DFT results

Crystal & Symmetry & System & Functional & Remark & Result \\
\hline
gaseous RuCp(SiH3)(CO)2 & - & name: dicarbonyl(cyclopentadienyl)(silyl)ruthenium & binary-encounter-Bethe (BEB) theory on Hartree-Fock orbitals with an ωB97M-V threshold & not checked against measurements; Hartree-Fock's electronic state may differ from DFT's & total cross section for ionization by electron impact at 70 eV 23.7 Å²; total cross section for ionization by electron impact at 100 eV 23.4 Å²; total cross section for ionization by electron impact at 200 eV 19.0 Å²; total cross section for ionization by electron impact at 500 eV 11.4 Å²; total cross section for ionization by electron impact at 1000 eV 6.98 Å² \\
B1-phase Al₀.₆₇Sc₀.₃₃N with Ti occupying 18.8% of the cation sites and 6.25% of the cation sites vacant for charge compensation & - & zero external stress, random alloy modelled by one Al₂₀Sc₁₆Ti₉N₄₈ SQS & DFT-PBEsol & not checked against measurements & lattice parameter a 4.247 angstrom \\
monoclinic HfO2 & P21/c & N on O's site next to interstitial H, charge -1, spin 1/2, on the O site with 3 Hf at a mean 2.08 Å, about C1 symmetry, nucleus: Hf with 7 O at 2.08 to 2.25 Å, 3.26 Å from the atom with the most spin & DD-PBE0 on HSE06 geometries & this charge is never the stable one & Voronoi spin population of the atom 0.166 electrons \\
gaseous Bi(SH) & - & name: (sulfanyl)bismuth & r2SCAN-D4//ωB97X-D3(BJ) & the singlet is spin-contaminated, so the true gap is probably about twice this & singlet–triplet electronic energy gap (E_S − E_T) 0.24 eV \\
stack of MoSe2, WSe2 and WSe2 (bottom to top) in AbA BcB AbA stacking & - & stacking sequence read from the bottom up, capital letters denote anions, lattice-matched by strain & r2SCAN+rVV10 & not checked against measurements & unit-cell parameter 3.303 angstrom; biaxial strain Δa/a_0 of the MoSe₂ sheet 0.02 %; biaxial strain Δa/a_0 of the WSe₂ sheet -0.01 %; interlayer E_bind (per interface) 21.56 meV Å⁻²; electrostatic potential of the top vacuum region relative to the bottom one 35.0 mV; 2D electric polarization along the upward surface normal 0.310 pC/m \\
HfZrO4 & Pc & interstitial H next to interstitial H, polar orthorhombic phase, Hf and Zr in alternate (001) planes, charge -1, spin 1/2, about C1 symmetry, nucleus: O with 1 H at 2.02 Å, 2 Hf at 2.06 to 2.07 Å and 1 Zr at 2.25 Å, 2.25 Å from the atom with the most spin & r2SCAN on HSE06 geometries & this charge is never the stable one & eQV_zz/h at the ¹⁷O nucleus 1.31 MHz; Voronoi spin population of the atom 0.022 electrons \\
reactant complex of the gas-phase protolysis Ir(MeCp)(cod) + HCOOH → Ir(HCOO)(cod) + MeCpH & - & singlet; MeCpH: 1-methylcyclopentadiene, cod: 1,5-cyclooctadiene & ωB97X-D3(BJ) & - & molar entropy at 298 K and 1 bar referenced to the isolated reactants -162.5 J/(mol K); Hirshfeld partial charge summed over the first reactant's atoms 0.05 e \\
amorphous Ga-Zn oxide (Ga:Zn = 1:1) & - & Zn atom (bonded to 5 O; 3.93 Å from the defect) at an O vacancy (charge +2; the missing O was bonded to 2 Ga and 1 Zn; nearest metals Zn at 2.7 Å, Ga at 2.7 Å, Ga at 3.1 Å, Zn at 3.7 Å and Ga at 3.8 Å) & DFT-r2SCAN & not checked against measurements; a learned potential made the glass; without the cell's charged background, about 0.2 eV higher per unit of positive charge; with the core hole its sign may differ & Zn 1s XPS binding energy shift (initial-state approximation) referenced to the mean of all Zn sites in the defect-free film -0.31 eV; Zn 1s binding energy shift in the initial-state approximation, relative to the same atom without the defect -0.13 eV \\